DFT results

Crystal & Symmetry & Case & Functional & Remark & Result \\
\hline
Be6NiZn & R-3m & (11-20) surface, 5.5 Å film & PBEsol & - & N(E) within ~0.2 eV of E$_F$ 0.374 states/eV per atom \\
Au$_4$Ag$_2$Cd$_2$Sn & C2/m & - & PBEsol & doubtful: the cell and its end members may not have kept one structure & ΔE$_{mix}$ vs. C2/m Au$_4$Ag$_2$Cd$_3$ and C2/m Au$_4$Ag$_2$Sn$_3$ 6.005 meV/atom \\
Ti3Zn2N & P4132 & (001) surface, 6.8 Å film & LDA & doubtful: it includes the strain energy of another functional's geometry & specific surface energy 2.50 J m⁻² \\
YScAu$_2$Ga$_2$ & - & (11-20) thin film, film thickness ~9 Å & BEEF-vdW & - & N(E) within ~0.2 eV of E$_F$ 0.637 states/eV per atom \\
Sc4ZrRh5 & P4/mmm & (110) surface, 4.5 Å film & r2SCAN & - & specific surface energy 1.63 J m⁻² \\
Cs$_2$MgBr$_2$Cl$_2$ & I4/mmm & - & LDA & - & atomic volume 30.5 Å3/atom \\
(100) CrIr surface & Pmma & 12.5 Å thin film & vdW-DF-cx & doubtful: it includes the strain energy of another functional's geometry & specific surface energy 3.17 J m⁻² \\
(11-20) RbEuS$_2$ surface & R-3m & 6.2 Å thin film & PBEsol & - & N(E) within ~0.2 eV of E$_F$ 1.397 states/eV per atom; spin polarization P close to the Fermi level 99.94 % \\
(11-20) radium oxide surface & P6$_3$/mmc & 3.9 Å thin film & HSE06 & - & mean nearest-neighbour distance 2.616 Å; slab thickness between the outermost nuclei 2.096 Å; minimum interatomic distance 2.616 Å \\
Cd$_4$Zn$_2$S$_5$Te & Cm & - & r²SCANh & - & calculated largest gap near E$_F$ 1.320 eV; calculated gap between the highest occupied and lowest unoccupied levels 1.320 eV \\
Ba3Sr3Ca8 & P-1 & - & r2SCAN & - & lattice constant a 5.847 Å; lattice parameter b 11.02 Å; lattice parameter c 12.46 Å \\
TiGeO4 & I-4m2 & (100) surface, 7.4 Å film & r²SCAN+SOC & - & VBM depth below vacuum 7.61 eV \\
(101) Ti$_3$WCo$_2$ surface & P4/mmm & 11.5 Å thin film & r2SCAN & - & mean nearest-neighbour distance 2.512 Å; slab thickness between the outermost nuclei 10.29 Å; minimum interatomic distance 2.355 Å \\
YScCu2O4 & P-3m1 & - & PBEsol & - & atomic volume 13.8 Å3/atom \\
NpPt$_3$ & P6$_3$/mmc & neutral missing neptunium atom (v$_\text{Np}$) (site 1 of 2), 32-site supercell & PBEsol & - & average outward displacement of the defect's nearest neighbors -0.035 Å; largest displacement of a host atom 0.133 Å \\
CaZnGa$_3$ & - & (100) thin film, thickness ≈ 8 Å, Mg substituted for the outermost Ca & HSE06 & - & calculated energy band gap 0.00 eV \\
ScSeS & P-1 & neutral missing selenium atom (v$_\text{Se}$), 36-atom host supercell, chemical potentials taken from the elemental phases & PBEsol & - & formation energy 0.31 eV \\
BaIr4Ge6 & I-42m & (001) surface, 13.4 Å film & r2SCAN & - & mean nearest-neighbour distance 2.498 Å; slab thickness between the outermost nuclei 12.67 Å; minimum interatomic distance 2.365 Å \\
Sr$_3$ZrFe$_2$O$_9$ & P-3m1 & - & HSE12s & - & largest on-site spin moment 3.862 μB \\
FeCo$_4$Al$_5$ & P4/mmm & - & TM & - & net magnetic moment μ 0.02 Bohr magnetons per atom \\
(100) Ni$_5$Ga$_2$Sb surface & I4/mmm & 9.3 Å thin film & LDA & - & calculated energy band gap 0.00 eV \\
alpha-iron disilicide & - & - & r²SCAN+SOC & - & N(E) within ~0.4 eV of E$_F$ 0.376 states/eV per atom \\
CaSc$_2$Cu$_9$ & C2/m & neutral scandium-on-copper antisite (Sc$_\text{Cu}$) (site 3 of 3), 36-site supercell & HSEsol & doubtful: the k-mesh, or the interpolation on it, may be too coarse & N(E) within ~0.4 eV of E$_F$ 0.469 states/eV per atom \\
(110) L21 ScPt$_2$In surface & - & 4.6 Å thin film & r2SCAN & - & specific surface energy 1.16 J m⁻² \\